Ca-Zn-Sn compound Ca<sub>2</sub>ZnSn (space group P2<sub>1</sub>/m) by DFT (r2SCAN) => DOS(E<sub>F</sub>) 0.057 per eV per atom
Na<sub>2</sub>K<sub>3</sub>TeO<sub>6</sub> (space group C2/m) by DFT (r2SCAN) => net magnetization 0.065 T, spin polarization of the density of states at the Fermi level -100 %
Y2Cu2O5 (space group C2/m) by r2SCAN+U => E above hull 69 meV atom⁻¹, ρ<sub>calc</sub> 5.84 g/cm^3
LaMg4Pd (space group Pmma) by DFT (r2SCAN) => L* 85, colour parameter a* 0.00, CIE 1976 b* coordinate 2, C*<sub>ab</sub> 2
Ta-V-Mo compound Ta<sub>3</sub>V<sub>2</sub>Mo<sub>3</sub> (space group Immm) by DFT (r2SCAN) => formation enthalpy -0.14 eV per atom
Ni<sub>2</sub>Fe<sub>3</sub>WP<sub>6</sub>O<sub>24</sub> (space group R3) by r2SCAN+U => main component V<sub>zz</sub> of the EFG tensor at W -34.3 ×10²¹ V/m², asymmetry parameter η of the W EFG tensor 0.00
Y-Pd-Ga-Al compound Y<sub>2</sub>Pd<sub>3</sub>Ga<sub>4</sub>Al (space group P-4m2) by DFT (r2SCAN) => Fermi-level DOS projected onto Y 4d orbitals (per eV per Y atom) 0.80, Fermi-level DOS projected onto Pd 4d orbitals (per eV per Pd atom) 0.25, Fermi-level DOS projected onto Ga 4s orbitals (per eV per Ga atom) 0.038, Fermi-level DOS projected onto Ga 4p orbitals (per eV per Ga atom) 0.51, Fermi-level DOS projected onto Al 3p orbitals (per eV per Al atom) 0.23
InSbS<sub>4</sub> (space group Imma) by DFT (r2SCAN) => main component V<sub>zz</sub> of the EFG tensor at In 4.50 ×10²¹ V/m², asymmetry parameter η of the In EFG tensor 0.53, magnitude of the In quadrupole coupling constant 83.9 MHz, highest In NQR frequency 13.7 MHz, main component V<sub>zz</sub> of the EFG tensor at Sb -8.29 ×10²¹ V/m², asymmetry parameter η of the Sb EFG tensor 0.08
sodium iridium hydride (Na<sub>3</sub>IrH<sub>6</sub>) (space group Pnma) by DFT (r2SCAN) => modulus of rigidity 18.8 GPa, modulus of elasticity 47.1 GPa, Poisson's ratio 0.25, ρ<sub>calc</sub> 3.85 g/cm^3, bulk modulus −V(∂P/∂V) 31.4 GPa, universal anisotropy index (5G_V/G<sub>R</sub> + K<sub>V</sub>/K<sub>R</sub> − 6) 0.44
V-Ni-Pd compound VNi<sub>6</sub>Pd (space group P4/mmm) by DFT (r2SCAN) => mean V Bader volume 9.1 Å3, mean Ni Bader volume 11.1 Å3, mean Pd Bader volume 14.5 Å3
copper indium tin selenide (CuInSn<sub>2</sub>Se<sub>5</sub>) (space group Cmc2<sub>1</sub>) by r2SCAN+rVV10 => DOS(E<sub>F</sub>) 0.38 per eV per atom
Mg-Pt-In compound Mg<sub>8</sub>Pt<sub>2</sub>In (space group C2/m) by DFT (r2SCAN) => L* 91, colour parameter a* 0.00, CIE 1976 b* coordinate 0.00, C*<sub>ab</sub> 1